Calculated properties

Crystal & Symmetry & Case & Functional & Result \\
\hline
InAl5P2As4 & P3m1, trigonal & at 1.5 GPa & hybrid DFT (HSE06) & CBM effective mass 0.33 mₑ \\
BeZnSe2 & Pm, monoclinic & - & hybrid DFT (HSE06) & calculated VBM–CBM gap 3.5 eV \\